According to r²SCAN, Nb2CuZn3Ga2 [Fmmm] has an energy of formation of -0.3 eV/atom.
At the r²SCAN level, Cs2Te [P4_2/mnm] shows a volume of 73 Å³/atom.
According to r²SCAN, RuTe2 [Pa-3] (temperature: 300, grain: 50) has a lattice thermal conductivity along c at 300 K by the Boltzmann equation in r2SCAN of 17.00 W/(m K) and a share of the lattice thermal conductivity in r2SCAN at 300 K that is left in grains of 50 nm of 45 %.
At the r2SCAN+U level, BeScAlO4 [Pnma] (NSP calculation) shows a volume of 9 Å³/atom.
According to r²SCAN, PdTl [P6_3/mmc] has a net moment of 0.0 μB/atom.
According to HSE, Ba2SiO3(TeO3) [P2_12_12_1] has a net moment of 0.0 μB/atom.
At the r2SCAN+rVV10 level, CH2O2F2·HF [P-1] shows an energy above competing phases of 81 meV/atom.
According to HSE, ilmenite-type ZnGeO3 [R-3] has a calculated least direct gap of 4.61 eV.